DFT results

When GeTaS2 (P6_3/mmc, No. 194) is calculated with r²SCAN, the occupied S 3p band centre relative to E_F is -4.06 eV.
We ran r2SCAN+rVV10 on BaEuMnS3 (Cmcm) and found that its occupied Mn 3d band centre relative to E_F is -3.84 eV, its S 3p orbital occupancy per atom is 5.0 and its occupied S 3p band centre relative to E_F is -3.80 eV.
When FeNb2VSe10 (Pm, No. 6) is calculated with r2SCAN+rVV10, the occupied Se 4p band centre relative to E_F is -3.48 eV.
When CrSnTe4 (Imma, No. 74) is calculated with r2SCAN+rVV10, the occupied Te 5s band centre relative to E_F is -10.88 eV, the Te 5p orbital occupancy per atom is 4.3 and the occupied Te 5p band centre relative to E_F is -2.37 eV.
We ran r2SCAN+rVV10 on La6SiP2Se3 (C2/m, No. 12) and found that its occupied P 3p band centre relative to E_F is -2.52 eV, its Se 4p orbital occupancy per atom is 4.5 and its occupied Se 4p band centre relative to E_F is -3.99 eV.
When In3SbTe2 (I4/mmm, No. 139) is calculated with r2SCAN+rVV10, the occupied Sb 5p band centre relative to E_F is -2.74 eV, the Te 5s orbital occupancy per atom is 1.7, the occupied Te 5s band centre relative to E_F is -11.61 eV, the Te 5p orbital occupancy per atom is 4.3 and the occupied Te 5p band centre relative to E_F is -3.26 eV.
We ran r²SCAN on ThCr2Si2-type LaCo2P2 and found that its occupied P 3p band centre relative to E_F is -4.46 eV.
We ran r²SCAN on GaTi2S4 (Fd-3m, No. 227) and found that its occupied S 3p band centre relative to E_F is -4.53 eV.
We ran r2SCAN+rVV10 on EuAgBi (P6_3/mmc, No. 194) and found that its occupied Bi 6s band centre relative to E_F is -11.36 eV, its Bi 6p orbital occupancy per atom is 3.8 and its occupied Bi 6p band centre relative to E_F is -2.63 eV.
When Y2GeSe (I41/amd) is calculated with r2SCAN+rVV10, the occupied Se 4p band centre relative to E_F is -4.13 eV.
We ran r2SCAN+rVV10 on YSc2Te4 (Cmcm, No. 63) and found that its occupied Te 5p band centre relative to E_F is -3.90 eV.
When La4SbSe3 (Cmmm, No. 65) is calculated with r2SCAN+rVV10, the occupied Sb 5p band centre relative to E_F is -2.51 eV, the Se 4p orbital occupancy per atom is 4.5 and the occupied Se 4p band centre relative to E_F is -4.39 eV.